DFT-r2SCAN predicts that Pt on the Nb site in B-Nb2O5 has a distance between Pt and its nearest neighbor O in the -2 charge state of 1.97 angstrom, a Pt off-site displacement, q = -2 of 0.22 angstrom, a distance between Pt and its nearest neighbor O in the -3 charge state of 1.96 angstrom and a Pt off-site displacement, q = -3 of 0.18 angstrom.